Simulation summary

r2SCAN+rVV10 run on CaMgPd (Pnma), (101) surface finished: work function φ = 3.0 eV
r2SCAN+rVV10 run on CrAu4(231) slab (I4/m) finished: work function φ = 5.0 eV
RPBE run on BiIn2Te3 (Immm), (001) surface finished: work function φ = 4.3 eV
RPBE run on CuSn2As3(010) slab (Cc) finished: work function φ = 4.5 eV
DFT-PBEsol run on beta-DyAl3(02-27) slab (R-3m) finished: work function φ = 4.1 eV
DFT-r2SCAN run on PrPdSb2(001) slab (P4/nmm) finished: work function φ = 4.7 eV
DFT-r2SCAN run on Ta2Al3(111) slab (C2/m) finished: work function φ = 4.6 eV
DFT-r2SCAN run on LiMgIrAl (F-43m), (110) surface finished: work function φ = 4.0 eV
DFT-r2SCAN run on Mg5Ag3 (I4/mcm), (411) surface finished: work function φ = 3.9 eV
DFT-r2SCAN run on CaYMg6(010) slab (Amm2) finished: work function φ = 3.3 eV
r2SCAN+rVV10 run on CaB2C6(010) slab (Fmm2) finished: work function φ = 2.5 eV
DFT-r2SCAN run on Sr2Au3Ge5(120) slab (Ibam) finished: work function φ = 3.9 eV